Computed values

HSE06 on r²SCAN geometries predicts that a Zn atom (neighbours O at 1.98, 2.01 and 2.02 Å; nearest metal Zn at 2.58 Å; 1.64 Å from the defect) with the most spin in its sphere at an O vacancy (charge +1; the missing O was bonded to 4 Zn; nearest metals Zn at 1.6 Å, Zn at 2.1 Å, Zn at 2.7 Å, Zn at 2.7 Å and Ga at 3.2 Å) in amorphous Ga-Zn oxide (Ga:Zn = 1:5) (remark: not checked against measurements; a learned potential made the glass; the isotropic part lacks core polarization; this form is never the stable one in HSE06) has an isotropic ⁶⁷Zn hyperfine coupling of 317 MHz, a principal ⁶⁷Zn hyperfine value (smallest in size) of 304 MHz, a principal ⁶⁷Zn hyperfine value (middle in size) of 309 MHz and a principal ⁶⁷Zn hyperfine value (largest in size) of 339 MHz.

LAK on r²SCAN geometries gives a Zn atom (neighbours O at 1.83, 1.86 and 2.00 Å; nearest metal Ga at 3.02 Å; 4.0 Å from the defect) at an O vacancy (charge +1; the missing O was bonded to 1 Ga and 2 Zn; nearest metals Ga at 1.6 Å, Zn at 2.0 Å, Zn at 2.4 Å, Ga at 2.7 Å and Ga at 2.7 Å) in non-crystalline InGaZnO4 formed by cooling at 270 kelvin per picosecond (remark: not checked against measurements; a learned potential made the glass; the isotropic part lacks core polarization; this form is never the stable one in HSE06) an isotropic ⁶⁷Zn hyperfine coupling of 21.1 MHz, a principal ⁶⁷Zn hyperfine value (smallest in size) of 20.6 MHz, a principal ⁶⁷Zn hyperfine value (middle in size) of 20.9 MHz and a principal ⁶⁷Zn hyperfine value (largest in size) of 21.8 MHz.

r²SCAN predicts that a Zn atom (neighbours O at 1.87, 1.96 and 1.98 Å; nearest metal Zn at 2.86 Å; 1.7 Å from the defect) with the most spin in its sphere at an O vacancy (charge +1; the missing O was bonded to 1 Ga and 3 Zn; nearest metals Zn at 1.7 Å, Zn at 1.9 Å, Zn at 2.2 Å, Zn at 2.9 Å and Ga at 2.9 Å) in non-crystalline In–Ga–Zn oxide with [In]:[Ga]:[Zn] = 1:3:6 (remark: not checked against measurements; a learned potential made the glass; the isotropic part lacks core polarization; this form is never the stable one in HSE06) has an isotropic ⁶⁷Zn hyperfine coupling of 168 MHz, a principal ⁶⁷Zn hyperfine value (smallest in size) of 158 MHz, a principal ⁶⁷Zn hyperfine value (middle in size) of 161 MHz and a principal ⁶⁷Zn hyperfine value (largest in size) of 184 MHz.

HSE06 on r²SCAN geometries predicts that a Zn atom (neighbours O at 1.90, 1.92 and 1.92 Å; nearest metal In at 2.73 Å; 1.96 Å from the defect) at an O vacancy (charge +1; the missing O was bonded to 2 In and 2 Zn; nearest metals Zn at 2.0 Å, In at 2.0 Å, In at 2.1 Å, Zn at 2.2 Å and Zn at 3.1 Å) in non-crystalline In–Ga–Zn oxide with [In]:[Ga]:[Zn] = 5:1:6 (remark: not checked against measurements; a learned potential made the glass; it may ionize in a larger cell; the isotropic part lacks core polarization; this form is never the stable one in HSE06) has an isotropic ⁶⁷Zn hyperfine coupling of 162 MHz, a principal ⁶⁷Zn hyperfine value (smallest in size) of 152 MHz, a principal ⁶⁷Zn hyperfine value (middle in size) of 153 MHz and a principal ⁶⁷Zn hyperfine value (largest in size) of 181 MHz.

r²SCAN predicts that a Zn atom (neighbours O at 1.92, 1.97, 2.04 and 2.05 Å; nearest metal Zn at 2.87 Å; 4.65 Å from the defect) at an O vacancy (charge +1; the missing O was bonded to 2 Ga and 2 Zn; nearest metals Zn at 1.7 Å, Ga at 1.8 Å, Ga at 2.2 Å, Zn at 2.9 Å and Ga at 3.6 Å) in amorphous gallium-zinc oxide (1:2 Ga:Zn) (remark: not checked against measurements; a learned potential made the glass; the isotropic part lacks core polarization; this form is never the stable one in HSE06) has an isotropic ⁶⁷Zn hyperfine coupling of 16.5 MHz, a principal ⁶⁷Zn hyperfine value (smallest in size) of 15.8 MHz, a principal ⁶⁷Zn hyperfine value (middle in size) of 15.8 MHz and a principal ⁶⁷Zn hyperfine value (largest in size) of 17.8 MHz.

HSE06 on r²SCAN geometries gives a Zn atom (neighbours O at 1.91, 1.98 and 2.05 Å; nearest metal In at 3.00 Å; 2.16 Å from the defect) at an O vacancy holding one H (charge 0; as H on metal; the missing O was bonded to 1 In and 2 Zn; nearest metals In at 1.6 Å, Zn at 2.2 Å, Zn at 2.4 Å, Zn at 3.1 Å and Ga at 3.4 Å) in amorphous In-Ga-Zn oxide (In:Ga:Zn = 1:1:2) (remark: not checked against measurements; a learned potential made the glass; it may ionize in a larger cell; the isotropic part lacks core polarization; this form is never the stable one in HSE06) an isotropic ⁶⁷Zn hyperfine coupling of 93.0 MHz, a principal ⁶⁷Zn hyperfine value (smallest in size) of 87.0 MHz, a principal ⁶⁷Zn hyperfine value (middle in size) of 90.0 MHz and a principal ⁶⁷Zn hyperfine value (largest in size) of 103 MHz.

HSE06 on r²SCAN geometries gives a Zn atom (neighbours O at 1.88, 1.97 and 2.01 Å; nearest metal Zn at 2.81 Å; 1.7 Å from the defect) at an O vacancy (charge +1; the missing O was bonded to 1 Ga and 3 Zn; nearest metals Zn at 1.6 Å, Zn at 1.7 Å, Zn at 2.4 Å, Ga at 3.1 Å and Ga at 3.3 Å) in amorphous gallium-zinc oxide (1:1 Ga:Zn) (remark: not checked against measurements; a learned potential made the glass; the isotropic part lacks core polarization; this form is never the stable one in HSE06) an isotropic ⁶⁷Zn hyperfine coupling of 284 MHz, a principal ⁶⁷Zn hyperfine value (smallest in size) of 271 MHz, a principal ⁶⁷Zn hyperfine value (middle in size) of 273 MHz and a principal ⁶⁷Zn hyperfine value (largest in size) of 307 MHz.